Simulation summary

At the SCAN+rVV10 level, Cd2PtAg [P4/mmm] (on the lattice of Mg2PtAg) shows an average DOS within approximately ±0.2 eV of the Fermi level of 0.301 states/eV per atom and a mean carrier speed at the Fermi energy of 10.15 10⁵ m/s.